Simulation summary

Compound, Symmetry, Case, Theory, Remark, Result
ZrTaTi2Si4, Fmmm, -, PET-MAD-S 1.6 (machine-learned potential), -, configurational energy (Pmmm ordering taken as zero) 8.470 meV/atom
ordered Ge0.4Si0.6, R3m, "+3% biaxial strain in the (0001) plane, other dimensions held", LDA, doubtful: the gap is so narrow that the bands may be inverted, electron effective mass m* 0.13 m₀
GeYSbSe4, I-4m2, -, PET-OMat-S (machine-learned potential), -, volume 26.9 Å3/atom
AlB3As4, Pmm2, at 1.5 GPa, PBE+D3(BJ), without LO-TO splitting, highest optical phonon frequency at Γ 905 cm^-1